With r2SCAN+rVV10, we obtain for the reaction P-O + HCl → P-Cl + H-O of one molecule with one P-O bond in borophosphosilicate glass with a 3:2:14 molar ratio of boron to phosphorus to silicon (model composition Si28B6P4O75) (transition-state structure at a typical bond of length 1.57 Å, where the P under attack has 4 O neighbors and the departing O has 1 P and 1 Si, at 123° to the bond) (remark: the glass is a bond-switching model) a Bader charge on P at the site of attack of 3.50 e, a Bader charge of the leaving oxygen of -1.48 e, a Bader charge of the chlorine from the molecule of -0.58 e and a q_Bader(transferred H) of 0.64 e.